Computed values

monoclinic HfO2 (P21/c), Ni on Hf's site, net spin 2 μB at charge -2 and 1 μB at charge -3 / r2SCAN meta-GGA (remark: such energies were too low in their lab check) / optical ionization energy (vertical) for electron detrapping from charge -3: 1.73 eV